DFT results

GeSi₂N₄ (space group P2₁/m, #11) by PET-OMAD-S (machine-learned potential) → E_f -0.90 eV/atom
Cd₃Mg₅S₅Se₃ (space group Cm, #8) by PET-MAD-S 1.6 (machine-learned potential) → E_f -1.30 eV/atom
gallium nitride (GaN) (space group R-3m, #166) by PET-OMat-S (machine-learned potential) → E_f 0.01 eV/atom; vs experimental value: GaN (P63mc): formation enthalpy = -37.7 kcal/mol (standard heat of formation extracted from N2 equilibrium pressure curve, equilibrium N2 pressure)
W₂MoGe₆ (space group C222, #21) by GGA-PBEsol (remark: doubtful: it includes the strain energy of another functional's geometry) → E_f -0.04 eV/atom
AlInPAs (space group I212121) by PBE+D4 (remark: doubtful: it includes the strain energy of another functional's geometry) → E_f -0.33 eV/atom
In₂TeSe (space group Pmn2₁, #31), two-dimensional crystal, thickness 1 layer by MACE-MPA-0+D3(BJ) (machine-learned potential) → E_f -0.31 eV/atom
BiSb₃Se₄Te₂ (space group Pm, #6), two-dimensional crystal, thickness 1 layer by PBE+D3(BJ) → E_f -0.15 eV/atom
spinel SiGe₂N₄ by WC (remark: doubtful: it includes the strain energy of another functional's geometry) → E_f -0.39 eV/atom
NbWC (space group P3m1, #156) by MACE-MPA-0 (machine-learned potential) → E_f -0.30 eV/atom
MoSeTe, sheet by GGA-PBE (remark: doubtful: it includes the strain energy of another functional's geometry) → E_f -0.45 eV/atom
Sn2PtS4Se2 (space group C2/m) by SevenNet-l3i5+D3(BJ) (machine-learned potential) → E_f -0.46 eV/atom
MgHgI₄ (space group P2₁/m, #11) by PET-OMAD-S+D3(BJ) (machine-learned potential) → E_f -0.94 eV/atom